Compound	Case	Method	Remark	Dopant or impurity segregation energy, bulk Cu substitutional site as zero (negative if trapped) [eV]
Zn at the Σ13 (431)[-111] STGB in fcc Cu	solute on the Cu site 1.6 Å away from the interface plane, boundary area of 0.98 nm² per solute atom	DFT-r2SCAN	this method missed its lab check	-0.10